Relaxed structures from a DFT study of the fcc Cu(111) / 28.6 O atoms per nm² / fcc Cu(111) junction

They can include metastable forms and reference structures, such as a clean host or a free molecule. Learned potentials proposed many of the starting structures, and made any amorphous part.

The stack (Cu126O19), relaxed in r2SCAN under constraints:
145
Lattice="8.7589 0 0 -4.3794 7.5854 0 0 0 37" pbc="T T F"
Cu 2.92 0 6.5
Cu 7.299 0 6.5
Cu 0.73 1.264 6.5
Cu 5.109 1.264 6.5
Cu -1.46 2.528 6.5
Cu 2.92 2.528 6.5
Cu 0.73 3.793 6.5
Cu 5.109 3.793 6.5
Cu -1.46 5.057 6.5
Cu 2.92 5.057 6.5
Cu -3.65 6.321 6.5
Cu 0.73 6.321 6.5
Cu 1.46 0 8.564
Cu 5.839 0 8.564
Cu -0.73 1.264 8.564
Cu 3.65 1.264 8.564
Cu 1.46 2.528 8.564
Cu 5.839 2.528 8.564
Cu -0.73 3.793 8.564
Cu 3.65 3.793 8.564
Cu -2.92 5.057 8.564
Cu 1.46 5.057 8.564
Cu -0.73 6.321 8.564
Cu 3.65 6.321 8.564
Cu 4.388 0.02 10.574
Cu 2.187 1.267 10.622
Cu 6.594 1.266 10.605
Cu -0.009 2.512 10.627
Cu 4.398 2.538 10.628
Cu 2.206 3.807 10.587
Cu -0.013 5.052 10.596
Cu 4.411 5.054 10.615
Cu -2.182 6.31 10.632
Cu 2.204 6.328 10.609
Cu 0.013 0.005 10.668
Cu -2.161 3.791 10.701
Cu 2.934 0.056 12.605
Cu 5.126 1.259 12.636
Cu 2.971 2.538 12.619
Cu 0.728 3.852 12.563
Cu 2.922 5.077 12.624
Cu 0.764 6.307 12.563
Cu 7.254 0.011 12.723
Cu 0.69 1.216 12.749
Cu 5.144 3.746 12.728
Cu -3.609 6.373 12.687
Cu 7.293 2.498 12.81
Cu -1.429 5.026 12.809
O 1.346 2.672 14.012
O 4.42 5.151 14.082
O -0.656 6.53 14.077
Cu 1.142 7.374 14.692
Cu 5.802 2.196 14.773
Cu 7.792 0.826 14.98
Cu -0.087 3.343 14.985
Cu -2.093 7.25 15.009
Cu 5.916 4.71 15.087
Cu 2.776 2.59 15.15
Cu 3.017 5.588 15.181
O 0.744 0.331 15.819
O 4.343 2.402 16.075
O -1.383 4.106 16.075
O 1.504 5.994 16.136
Cu 3.91 0.935 17.094
Cu 1.064 1.672 17.055
Cu 7.114 2.62 17.148
Cu -1.133 5.581 17.137
Cu 4.841 6.599 17.07
Cu 4.347 3.854 17.198
Cu 1.518 4.517 17.221
Cu 2.053 7.418 17.173
O -0.851 7.075 18.168
O 6.725 1.251 18.255
O 1.385 3.013 18.292
O 4.573 5.286 18.334
Cu 2.941 2.592 19.195
Cu 0.44 6.395 19.313
Cu -2.235 7.538 19.31
Cu 8.094 0.821 19.351
Cu -0.002 3.57 19.381
Cu 5.99 4.731 19.37
Cu 3.091 5.468 19.43
O 4.479 2.165 20.063
O -1.407 4.116 20.444
O 0.76 0.405 20.455
O 1.613 5.623 20.471
Cu 3.867 0.873 21.178
Cu 4.493 3.512 21.271
Cu 0.971 1.977 21.437
Cu 7.071 2.553 21.403
Cu -1.22 5.66 21.446
Cu 4.821 6.44 21.429
Cu 2.099 7.102 21.394
O 6.854 1.015 22.411
O -1.158 7.245 22.402
O 1.096 3.484 22.474
O 4.611 4.905 22.464
Cu -0.386 1.031 23.738
Cu -0.48 3.585 23.666
Cu -2.578 4.814 23.745
Cu 1.741 4.872 23.697
Cu 3.93 1.065 23.807
Cu 6.081 2.326 23.805
Cu 3.904 3.523 23.811
Cu -2.673 7.37 23.756
Cu 1.765 2.291 23.853
Cu -0.422 6.086 23.864
Cu 3.877 6.138 23.858
Cu 1.712 7.336 23.864
Cu 1.005 1.021 25.822
Cu -1.172 2.306 25.817
Cu 3.207 2.297 25.849
Cu 5.392 3.568 25.838
Cu -1.187 4.805 25.812
Cu 3.183 4.824 25.846
Cu -3.36 6.09 25.838
Cu 1.026 6.082 25.84
Cu 5.382 1.043 25.864
Cu 1 3.567 25.851
Cu -1.184 7.351 25.865
Cu 3.21 7.369 25.858
Cu 2.46 1.034 27.898
Cu 6.84 1.034 27.898
Cu 0.27 2.298 27.898
Cu 4.65 2.298 27.898
Cu -1.919 3.562 27.898
Cu 2.46 3.562 27.898
Cu 0.27 4.827 27.898
Cu 4.65 4.827 27.898
Cu -1.919 6.091 27.898
Cu 2.46 6.091 27.898
Cu -4.109 7.355 27.898
Cu 0.27 7.355 27.898
Cu -0.46 1.034 29.963
Cu 3.92 1.034 29.963
Cu 1.73 2.298 29.963
Cu 6.11 2.298 29.963
Cu -0.46 3.562 29.963
Cu 3.92 3.562 29.963
Cu -2.649 4.827 29.963
Cu 1.73 4.827 29.963
Cu -0.46 6.091 29.963
Cu 3.92 6.091 29.963
Cu -2.649 7.355 29.963
Cu 1.73 7.355 29.963

The stack (Cu126O19), relaxed in r2SCAN under constraints:
145
Lattice="8.7589 0 0 -4.3794 7.5854 0 0 0 37" pbc="T T F"
Cu 2.92 0 6.5
Cu 7.299 0 6.5
Cu 0.73 1.264 6.5
Cu 5.109 1.264 6.5
Cu -1.46 2.528 6.5
Cu 2.92 2.528 6.5
Cu 0.73 3.793 6.5
Cu 5.109 3.793 6.5
Cu -1.46 5.057 6.5
Cu 2.92 5.057 6.5
Cu -3.65 6.321 6.5
Cu 0.73 6.321 6.5
Cu 1.46 0 8.564
Cu 5.839 0 8.564
Cu -0.73 1.264 8.564
Cu 3.65 1.264 8.564
Cu 1.46 2.528 8.564
Cu 5.839 2.528 8.564
Cu -0.73 3.793 8.564
Cu 3.65 3.793 8.564
Cu -2.92 5.057 8.564
Cu 1.46 5.057 8.564
Cu -0.73 6.321 8.564
Cu 3.65 6.321 8.564
Cu 4.387 0.017 10.577
Cu 2.185 1.263 10.625
Cu 6.594 1.262 10.609
Cu -0.011 2.507 10.63
Cu 4.396 2.532 10.631
Cu 2.205 3.802 10.588
Cu -0.014 5.047 10.597
Cu 4.409 5.049 10.616
Cu -2.184 6.307 10.632
Cu 2.202 6.324 10.61
Cu 0.012 0 10.671
Cu -2.162 3.786 10.704
Cu 2.928 0.046 12.608
Cu 5.126 1.253 12.643
Cu 2.972 2.531 12.625
Cu 0.726 3.841 12.564
Cu 2.919 5.071 12.625
Cu 0.758 6.298 12.564
Cu 7.254 0.003 12.731
Cu 5.144 3.736 12.731
Cu -3.611 6.363 12.69
Cu 0.685 1.207 12.755
Cu 7.289 2.49 12.833
Cu -1.428 5.023 12.809
O 1.382 2.655 14.01
O 4.419 5.134 14.078
O -0.665 6.556 14.09
Cu 1.147 7.362 14.685
Cu 5.764 2.186 14.799
Cu 7.802 0.841 14.985
Cu -0.039 3.355 14.978
Cu -2.106 7.253 15.036
Cu 5.925 4.706 15.075
Cu 2.793 2.581 15.177
Cu 3.027 5.596 15.181
O 0.734 0.309 15.87
O -1.337 4.154 16.031
O 4.335 2.411 16.144
O 1.525 6.013 16.154
Cu 1.132 1.652 17.083
Cu 7.084 2.679 17.092
Cu -1.018 5.586 17.136
Cu 4.73 6.585 17.122
Cu 2.032 7.486 17.145
Cu 3.953 0.938 17.184
Cu 4.268 3.902 17.229
Cu 1.602 4.511 17.204
O 6.581 1.357 18.213
O -0.671 7.021 18.234
O 1.532 3.013 18.284
O 4.265 5.328 18.35
Cu 8.011 0.908 19.215
Cu 0.033 3.586 19.204
Cu 5.759 4.821 19.238
Cu -2.164 7.456 19.218
Cu 2.964 2.569 19.373
Cu 0.679 6.475 19.385
O -1.488 4.169 20.076
O 0.719 0.362 20.18
O 4.345 2.161 20.477
O 2.035 6.009 20.494
Cu 6.992 2.769 21.231
Cu 1.131 1.737 21.313
Cu -1.091 5.519 21.259
Cu 4.785 6.526 21.289
Cu 3.941 0.709 21.495
Cu 4.379 3.637 21.527
Cu 1.705 4.547 21.509
Cu 2.171 7.486 21.538
O 6.706 1.482 22.495
O 4.437 5.21 22.499
O -0.71 6.774 22.539
O 1.523 3.018 22.551
Cu 5.159 1.625 23.839
Cu 0.864 6.664 23.839
Cu 0.793 1.584 23.916
Cu -1.375 2.898 23.898
Cu 3.061 2.864 23.864
Cu -1.4 5.376 23.905
Cu 2.96 5.424 23.871
Cu -3.567 6.689 23.908
Cu 7.422 0.331 23.957
Cu 2.951 0.388 23.956
Cu 5.233 4.127 23.96
Cu 0.761 4.181 23.969
Cu 4.467 0.342 25.943
Cu 4.454 2.852 25.93
Cu -2.098 4.133 25.947
Cu 2.258 6.649 25.929
Cu 0.089 0.34 25.953
Cu 2.271 1.611 25.96
Cu 6.639 1.6 25.968
Cu 0.069 2.865 25.971
Cu 2.277 4.132 25.954
Cu 0.081 5.408 25.957
Cu 4.451 5.391 25.972
Cu -2.119 6.658 25.969
Cu 1.526 0.331 28.013
Cu 5.906 0.331 28.013
Cu -0.664 1.595 28.013
Cu 3.716 1.595 28.013
Cu 1.526 2.86 28.013
Cu 5.906 2.86 28.013
Cu -0.664 4.124 28.013
Cu 3.716 4.124 28.013
Cu -2.853 5.388 28.013
Cu 1.526 5.388 28.013
Cu -0.664 6.652 28.013
Cu 3.716 6.652 28.013
Cu 2.986 0.331 30.077
Cu 7.365 0.331 30.077
Cu 0.796 1.595 30.077
Cu 5.176 1.595 30.077
Cu -1.393 2.86 30.077
Cu 2.986 2.86 30.077
Cu 0.796 4.124 30.077
Cu 5.176 4.124 30.077
Cu -1.393 5.388 30.077
Cu 2.986 5.388 30.077
Cu -3.583 6.652 30.077
Cu 0.796 6.652 30.077

The stack (Cu126O19), relaxed in r2SCAN under constraints:
145
Lattice="8.7589 0 0 -4.3794 7.5854 0 0 0 37" pbc="T T F"
Cu 2.92 0 6.5
Cu 7.299 0 6.5
Cu 0.73 1.264 6.5
Cu 5.109 1.264 6.5
Cu -1.46 2.528 6.5
Cu 2.92 2.528 6.5
Cu 0.73 3.793 6.5
Cu 5.109 3.793 6.5
Cu -1.46 5.057 6.5
Cu 2.92 5.057 6.5
Cu -3.65 6.321 6.5
Cu 0.73 6.321 6.5
Cu 1.46 0 8.564
Cu 5.839 0 8.564
Cu -0.73 1.264 8.564
Cu 3.65 1.264 8.564
Cu 1.46 2.528 8.564
Cu 5.839 2.528 8.564
Cu -0.73 3.793 8.564
Cu 3.65 3.793 8.564
Cu -2.92 5.057 8.564
Cu 1.46 5.057 8.564
Cu -0.73 6.321 8.564
Cu 3.65 6.321 8.564
Cu 4.386 0.021 10.578
Cu 2.188 1.266 10.623
Cu 6.595 1.268 10.606
Cu -0.01 2.511 10.63
Cu 4.4 2.538 10.628
Cu 2.206 3.806 10.586
Cu -0.014 5.052 10.596
Cu 4.411 5.054 10.619
Cu -2.183 6.311 10.639
Cu 2.202 6.328 10.609
Cu 0.014 0.002 10.67
Cu -2.16 3.791 10.706
Cu 2.93 0.056 12.617
Cu 5.129 1.259 12.639
Cu 2.977 2.542 12.617
Cu 0.728 3.851 12.563
Cu 2.92 5.081 12.624
Cu 0.757 6.306 12.564
Cu 7.257 0.011 12.718
Cu 0.69 1.218 12.744
Cu 5.148 3.744 12.73
Cu -3.614 6.368 12.703
Cu 7.293 2.502 12.835
Cu -1.425 5.037 12.811
O 1.384 2.668 14.011
O 4.415 5.12 14.099
O -0.658 6.572 14.103
Cu 1.185 7.362 14.678
Cu 5.781 2.19 14.791
Cu 7.827 0.864 14.948
Cu -0.025 3.384 14.984
Cu -2.11 7.26 15.043
Cu 5.935 4.706 15.079
Cu 2.792 2.452 15.158
Cu 3.025 5.592 15.191
O 0.723 0.331 15.878
O -1.301 4.224 16.039
O 4.314 2.13 16.115
O 1.542 6.042 16.176
Cu 1.085 1.671 17.103
Cu 7.128 2.772 17.121
Cu 4.886 6.529 17.064
Cu 4.418 3.616 17.179
Cu 1.58 4.551 17.24
Cu 2.07 7.455 17.231
Cu 3.854 0.799 17.305
Cu -1.05 5.571 17.266
O 4.674 5.104 18.217
O 6.764 1.378 18.259
O 1.461 3.042 18.293
O -0.821 6.964 18.45
Cu 8.198 0.869 19.293
Cu 6.068 4.569 19.31
Cu 3.269 5.631 19.276
Cu 0.071 3.603 19.391
Cu 5.403 1.818 19.465
Cu 2.805 2.634 19.509
Cu 0.649 6.611 19.518
Cu -2.263 7.372 19.514
O 0.666 0.256 20.503
O -1.348 4.084 20.481
O 2.132 6.295 20.538
O 4.106 2.184 20.694
Cu 1.021 1.807 21.42
Cu 1.616 4.769 21.396
Cu 7.128 2.506 21.468
Cu 4.493 3.768 21.501
Cu -1.181 5.666 21.457
Cu 3.74 6.936 21.831
O 4.928 5.386 22.24
O 6.992 0.912 22.441
O 1.157 3.331 22.449
O -1.068 7.155 22.513
Cu 4.067 0.899 23.73
Cu -2.525 4.652 23.673
Cu -0.286 0.886 23.823
Cu 6.201 2.171 23.831
Cu -0.384 3.437 23.786
Cu -0.304 5.932 23.846
Cu 1.868 7.149 23.761
Cu -2.559 7.237 23.775
Cu 1.886 2.14 23.895
Cu 4.049 3.351 23.921
Cu 1.881 4.678 23.902
Cu 4.047 5.87 23.946
Cu -1.07 4.652 25.837
Cu 1.113 0.846 25.866
Cu 5.498 0.864 25.853
Cu -1.06 2.131 25.878
Cu 3.326 2.106 25.892
Cu 1.113 3.386 25.913
Cu 5.531 3.407 25.874
Cu 3.31 4.646 25.937
Cu -3.228 5.919 25.886
Cu 1.129 5.935 25.871
Cu -1.065 7.188 25.89
Cu 3.31 7.184 25.886
Cu 2.579 0.861 27.94
Cu 6.959 0.861 27.94
Cu 0.389 2.125 27.94
Cu 4.769 2.125 27.94
Cu -1.8 3.389 27.94
Cu 2.579 3.389 27.94
Cu 0.389 4.654 27.94
Cu 4.769 4.654 27.94
Cu -1.8 5.918 27.94
Cu 2.579 5.918 27.94
Cu -3.99 7.182 27.94
Cu 0.389 7.182 27.94
Cu -0.341 0.861 30.005
Cu 4.039 0.861 30.005
Cu 1.849 2.125 30.005
Cu 6.229 2.125 30.005
Cu -0.341 3.389 30.005
Cu 4.039 3.389 30.005
Cu -2.53 4.654 30.005
Cu 1.849 4.654 30.005
Cu -0.341 5.918 30.005
Cu 4.039 5.918 30.005
Cu -2.53 7.182 30.005
Cu 1.849 7.182 30.005

The stack (Cu126O19), relaxed in r2SCAN under constraints:
145
Lattice="8.7589 0 0 -4.3794 7.5854 0 0 0 37" pbc="T T F"
Cu 2.92 0 6.5
Cu 7.299 0 6.5
Cu 0.73 1.264 6.5
Cu 5.109 1.264 6.5
Cu -1.46 2.528 6.5
Cu 2.92 2.528 6.5
Cu 0.73 3.793 6.5
Cu 5.109 3.793 6.5
Cu -1.46 5.057 6.5
Cu 2.92 5.057 6.5
Cu -3.65 6.321 6.5
Cu 0.73 6.321 6.5
Cu 1.46 0 8.564
Cu 5.839 0 8.564
Cu -0.73 1.264 8.564
Cu 3.65 1.264 8.564
Cu 1.46 2.528 8.564
Cu 5.839 2.528 8.564
Cu -0.73 3.793 8.564
Cu 3.65 3.793 8.564
Cu -2.92 5.057 8.564
Cu 1.46 5.057 8.564
Cu -0.73 6.321 8.564
Cu 3.65 6.321 8.564
Cu 4.392 0.012 10.595
Cu 2.189 1.268 10.607
Cu 0.003 2.533 10.586
Cu 4.401 2.516 10.649
Cu 2.222 3.808 10.594
Cu 6.574 3.775 10.622
Cu -0.002 5.063 10.593
Cu -2.195 6.322 10.614
Cu 4.381 7.579 10.633
Cu 6.58 1.256 10.665
Cu 4.388 5.051 10.657
Cu 2.231 6.325 10.66
Cu 2.895 0.018 12.623
Cu 0.733 1.286 12.644
Cu 2.923 2.508 12.62
Cu 0.74 3.827 12.57
Cu -1.411 5.041 12.625
Cu 0.749 6.295 12.579
Cu -1.386 2.518 12.723
Cu 5.1 3.706 12.692
Cu -3.67 6.394 12.709
Cu 7.328 0.029 12.831
Cu 5.163 1.29 12.76
Cu 2.91 5.079 12.788
O 5.845 4.969 14.029
O 0.031 7.445 14.044
O 2.156 3.551 14.132
Cu 0.335 2.77 14.71
Cu 0.09 0.357 14.785
Cu 6.818 1.714 14.983
Cu 3.613 2.838 15.047
Cu 4.341 5.408 15.024
Cu 1.494 6.796 14.966
Cu -1.551 4.542 15.185
Cu -1.356 7.499 15.235
O 5.135 2.157 15.902
O 2.861 6.05 15.954
O 1.466 0.108 16.179
O -0.04 4.172 16.155
Cu 2.613 4.594 17.035
Cu 1.974 1.622 17.085
Cu 5.396 3.528 17.118
Cu 3.105 7.496 17.072
Cu 4.754 0.817 17.151
Cu -0.558 2.737 17.188
Cu -0.14 5.621 17.292
Cu -2.972 6.245 17.315
O 2.4 3.108 18.081
O 7.907 1.254 18.255
O 5.549 4.818 18.388
O 0.021 7.079 18.413
Cu 1.613 6.383 19.098
Cu 3.744 2.592 19.225
Cu 0.58 0.69 19.309
Cu 6.437 1.569 19.331
Cu 1.041 3.55 19.266
Cu -1.77 4.379 19.372
O 3.162 5.825 19.88
Cu -0.322 7.509 20.327
O 1.975 0.193 20.397
O 4.935 1.79 20.363
O -0.335 3.934 20.447
Cu 2.695 4.534 21.067
Cu 3.303 7.132 21.128
Cu 1.979 1.738 21.398
Cu -0.678 2.383 21.394
Cu 5.376 3.242 21.357
Cu -2.819 6.27 21.365
Cu -0.138 5.422 21.535
O 2.125 3.329 22.343
O -0.082 7.136 22.282
O 7.821 0.861 22.413
O 5.695 4.736 22.378
Cu -1.617 7.222 23.647
Cu 0.653 0.877 23.688
Cu 4.961 0.9 23.675
Cu 0.553 3.433 23.672
Cu -1.537 4.672 23.71
Cu 2.808 2.137 23.811
Cu 7.104 2.183 23.789
Cu 4.945 3.383 23.818
Cu 2.778 4.703 23.753
Cu 0.613 5.95 23.828
Cu 4.934 5.97 23.786
Cu 2.749 7.152 23.772
Cu 2.04 0.862 25.765
Cu 6.411 0.88 25.799
Cu -0.132 2.149 25.779
Cu 4.25 2.135 25.797
Cu 2.041 3.405 25.814
Cu 6.438 3.418 25.812
Cu -0.145 4.659 25.78
Cu 4.229 4.68 25.82
Cu -2.321 5.945 25.783
Cu 2.059 5.939 25.806
Cu -0.152 7.208 25.809
Cu 4.242 7.212 25.797
Cu 3.499 0.88 27.855
Cu 7.878 0.88 27.855
Cu 1.309 2.144 27.855
Cu 5.689 2.144 27.855
Cu -0.881 3.408 27.855
Cu 3.499 3.408 27.855
Cu 1.309 4.673 27.855
Cu 5.689 4.673 27.855
Cu -0.881 5.937 27.855
Cu 3.499 5.937 27.855
Cu -3.07 7.201 27.855
Cu 1.309 7.201 27.855
Cu 0.579 0.88 29.92
Cu 4.959 0.88 29.92
Cu 2.769 2.144 29.92
Cu 7.148 2.144 29.92
Cu 0.579 3.408 29.92
Cu 4.959 3.408 29.92
Cu -1.611 4.673 29.92
Cu 2.769 4.673 29.92
Cu 0.579 5.937 29.92
Cu 4.959 5.937 29.92
Cu -1.611 7.201 29.92
Cu 2.769 7.201 29.92

The stack (Cu125O19), relaxed in r2SCAN under constraints:
144
Lattice="8.7589 0 0 -4.3794 7.5854 0 0 0 37" pbc="T T F"
Cu 2.92 0 6.5
Cu 7.299 0 6.5
Cu 0.73 1.264 6.5
Cu 5.109 1.264 6.5
Cu -1.46 2.528 6.5
Cu 2.92 2.528 6.5
Cu 0.73 3.793 6.5
Cu 5.109 3.793 6.5
Cu -1.46 5.057 6.5
Cu 2.92 5.057 6.5
Cu -3.65 6.321 6.5
Cu 0.73 6.321 6.5
Cu 1.46 0 8.564
Cu 5.839 0 8.564
Cu -0.73 1.264 8.564
Cu 3.65 1.264 8.564
Cu 1.46 2.528 8.564
Cu 5.839 2.528 8.564
Cu -0.73 3.793 8.564
Cu 3.65 3.793 8.564
Cu -2.92 5.057 8.564
Cu 1.46 5.057 8.564
Cu -0.73 6.321 8.564
Cu 3.65 6.321 8.564
Cu 2.185 1.247 10.608
Cu 6.601 1.263 10.6
Cu 0.003 2.522 10.633
Cu 4.391 2.535 10.58
Cu 2.197 3.811 10.571
Cu 0.006 5.069 10.638
Cu 4.408 5.063 10.6
Cu -2.194 6.301 10.634
Cu 2.18 6.344 10.65
Cu 0.006 7.577 10.597
Cu -2.149 3.775 10.67
Cu -4.364 7.582 10.669
Cu 2.978 2.534 12.548
Cu 2.926 0.043 12.625
Cu 5.111 1.278 12.567
Cu 5.134 3.734 12.641
Cu 0.756 3.84 12.602
Cu 2.931 5.075 12.582
Cu 7.266 0.042 12.745
Cu 0.711 1.229 12.729
Cu -1.451 4.961 12.742
Cu -3.641 6.379 12.746
Cu 7.295 2.483 12.837
Cu 0.835 6.355 12.802
O -0.732 6.341 13.918
O 1.563 2.611 14.022
O 4.454 5.01 14.079
Cu 6.11 1.218 14.751
Cu 8.315 0.459 14.878
Cu 3.036 2.116 15.011
Cu 0.057 3.084 14.973
Cu 5.911 4.354 15.02
Cu 2.968 5.518 15.044
Cu -2.002 6.957 15.067
O 4.62 1.758 15.864
O -1.365 3.733 15.952
O 1.469 5.82 16.009
O -3.427 7.535 16.092
Cu 4.029 0.467 17.036
Cu -1.072 5.184 17.043
Cu 1.278 1.427 17.127
Cu 7.3 2.268 17.069
Cu 4.606 3.141 17.088
Cu 1.56 4.395 17.132
Cu 5 6.064 17.15
Cu 2.202 7.115 17.059
O -0.81 6.648 18.131
O 7.113 0.859 18.237
O 1.519 2.895 18.205
O 4.675 4.594 18.22
Cu 3.282 5.238 19.237
Cu 5.657 1.406 19.275
Cu 2.897 2.389 19.32
Cu 0.091 3.238 19.329
Cu 6.095 4.091 19.306
Cu 0.593 6.241 19.264
Cu 8.44 0.252 19.359
Cu -2.125 6.894 19.38
O 4.318 1.998 20.353
O -1.343 3.504 20.395
O 2.003 5.887 20.4
O -3.479 7.178 20.588
Cu 3.99 0.492 21.305
Cu 1.712 4.275 21.298
Cu -0.953 5.025 21.297
Cu 1.342 1.194 21.392
Cu 2.218 7.463 21.393
Cu 4.752 5.648 21.516
O 3.937 4.234 22.345
O -0.601 6.538 22.329
O 6.784 1.402 22.405
O 1.518 2.755 22.354
Cu 5.257 1.474 23.624
Cu 3.161 2.716 23.577
Cu -1.314 2.796 23.612
Cu 3.033 0.259 23.723
Cu 0.824 4.045 23.746
Cu 5.315 4.058 23.676
Cu 3.05 5.347 23.683
Cu 0.931 6.525 23.656
Cu 7.505 0.207 23.753
Cu 0.857 1.473 23.803
Cu -1.354 5.272 23.758
Cu -3.492 6.584 23.799
Cu 4.544 0.239 25.738
Cu 2.367 1.51 25.745
Cu 4.529 2.743 25.703
Cu -2.039 4.018 25.725
Cu 2.349 4.014 25.741
Cu 2.342 6.535 25.734
Cu 0.153 0.234 25.795
Cu 6.718 1.501 25.768
Cu 0.131 2.772 25.774
Cu 0.169 5.296 25.759
Cu 4.533 5.268 25.782
Cu -2.029 6.559 25.795
Cu 1.607 0.229 27.811
Cu 5.986 0.229 27.811
Cu -0.583 1.493 27.811
Cu 3.797 1.493 27.811
Cu 1.607 2.757 27.811
Cu 5.986 2.757 27.811
Cu -0.583 4.022 27.811
Cu 3.797 4.022 27.811
Cu -2.773 5.286 27.811
Cu 1.607 5.286 27.811
Cu -0.583 6.55 27.811
Cu 3.797 6.55 27.811
Cu 3.067 0.229 29.876
Cu 7.446 0.229 29.876
Cu 0.877 1.493 29.876
Cu 5.256 1.493 29.876
Cu -1.313 2.757 29.876
Cu 3.067 2.757 29.876
Cu 0.877 4.022 29.876
Cu 5.256 4.022 29.876
Cu -1.313 5.286 29.876
Cu 3.067 5.286 29.876
Cu -3.503 6.55 29.876
Cu 0.877 6.55 29.876

The stack (Cu125O19), relaxed in r2SCAN under constraints:
144
Lattice="8.7589 0 0 -4.3794 7.5854 0 0 0 37" pbc="T T F"
Cu 2.92 0 6.5
Cu 7.299 0 6.5
Cu 0.73 1.264 6.5
Cu 5.109 1.264 6.5
Cu -1.46 2.528 6.5
Cu 2.92 2.528 6.5
Cu 0.73 3.793 6.5
Cu 5.109 3.793 6.5
Cu -1.46 5.057 6.5
Cu 2.92 5.057 6.5
Cu -3.65 6.321 6.5
Cu 0.73 6.321 6.5
Cu 1.46 0 8.564
Cu 5.839 0 8.564
Cu -0.73 1.264 8.564
Cu 3.65 1.264 8.564
Cu 1.46 2.528 8.564
Cu 5.839 2.528 8.564
Cu -0.73 3.793 8.564
Cu 3.65 3.793 8.564
Cu -2.92 5.057 8.564
Cu 1.46 5.057 8.564
Cu -0.73 6.321 8.564
Cu 3.65 6.321 8.564
Cu 0 0 10.627
Cu 6.566 1.246 10.622
Cu 2.211 1.272 10.626
Cu 0.016 2.543 10.586
Cu 2.221 3.797 10.608
Cu 6.556 3.79 10.602
Cu 4.384 5.047 10.642
Cu 0.006 5.058 10.612
Cu -2.181 6.342 10.587
Cu 0.02 7.58 10.602
Cu 4.404 2.527 10.692
Cu 2.206 6.326 10.684
Cu 0.771 1.268 12.616
Cu -1.452 2.587 12.564
Cu 0.742 3.807 12.625
Cu -1.429 5.047 12.587
Cu -3.637 6.38 12.622
Cu 2.933 0.016 12.666
Cu 5.104 1.224 12.743
Cu 2.951 2.493 12.727
Cu 2.952 5.11 12.743
Cu 0.679 6.325 12.712
Cu 5.137 3.748 12.803
Cu 2.892 7.55 12.772
O 2.234 3.793 13.988
O 7.827 1.466 14.071
O -2.892 5.176 14.056
Cu -1.075 6.2 14.688
Cu 3.682 1.077 14.764
Cu 1.218 7.124 14.947
Cu 6.286 2.036 14.953
Cu 4.398 5.856 14.956
Cu 0.548 1.267 15.125
Cu 0.881 4.31 15.09
O 4.751 2.539 15.85
O 2.897 6.571 15.797
O 2.105 0.957 16.03
O -0.627 4.79 16.033
Cu 5.162 4.021 16.853
Cu 7.551 0.37 17.001
Cu 2.56 5.252 17.022
Cu -2.74 7.04 16.994
Cu -0.823 3.299 17.065
Cu 4.793 1.257 17.184
Cu 2.05 2.384 17.168
Cu -0.148 6.099 17.234
O -3.139 5.478 17.91
O -0.966 1.813 18.143
O 2.222 3.887 18.204
O 0.192 7.475 18.425
Cu 4.343 6.084 19.098
Cu 0.498 1.324 19.171
Cu 6.328 2.251 19.208
Cu 3.604 3.246 19.244
Cu -1.843 5.021 19.171
Cu 0.858 4.303 19.35
Cu 1.703 7.103 19.419
Cu 3.094 0.253 19.489
O 4.899 2.56 20.29
O 3.241 6.807 20.373
O 1.615 0.658 20.5
O -0.55 4.664 20.462
Cu 5.324 4.054 21.238
Cu 2.693 5.297 21.245
Cu -0.941 3.057 21.336
Cu 1.906 2.252 21.396
Cu -0.223 6.232 21.402
Cu -0.048 0.556 21.582
O 7.188 1.555 22.249
O 2.165 3.864 22.261
O 4.386 0.172 22.37
O -2.933 5.362 22.43
Cu 5.183 1.594 23.5
Cu 2.933 0.323 23.643
Cu -1.374 5.32 23.632
Cu 7.345 0.242 23.735
Cu 0.816 1.544 23.738
Cu 3.008 2.818 23.747
Cu 0.734 4.07 23.654
Cu 5.142 4.062 23.747
Cu 0.798 6.587 23.724
Cu -3.649 6.668 23.656
Cu -1.416 2.818 23.795
Cu 2.957 5.359 23.773
Cu 4.43 0.286 25.747
Cu 4.454 2.795 25.719
Cu 0.046 5.329 25.721
Cu -2.135 6.61 25.729
Cu 0.054 0.277 25.754
Cu 2.248 1.531 25.756
Cu 6.601 1.537 25.768
Cu 0.059 2.817 25.769
Cu -2.124 4.085 25.773
Cu 2.24 4.061 25.781
Cu 4.435 5.341 25.778
Cu 2.241 6.599 25.765
Cu 1.507 0.278 27.813
Cu 5.886 0.278 27.813
Cu -0.683 1.542 27.813
Cu 3.696 1.542 27.813
Cu 1.507 2.806 27.813
Cu 5.886 2.806 27.813
Cu -0.683 4.07 27.813
Cu 3.696 4.07 27.813
Cu -2.873 5.335 27.813
Cu 1.507 5.335 27.813
Cu -0.683 6.599 27.813
Cu 3.696 6.599 27.813
Cu 2.967 0.278 29.878
Cu 7.346 0.278 29.878
Cu 0.777 1.542 29.878
Cu 5.156 1.542 29.878
Cu -1.413 2.806 29.878
Cu 2.967 2.806 29.878
Cu 0.777 4.07 29.878
Cu 5.156 4.07 29.878
Cu -1.413 5.335 29.878
Cu 2.967 5.335 29.878
Cu -3.603 6.599 29.878
Cu 0.777 6.599 29.878
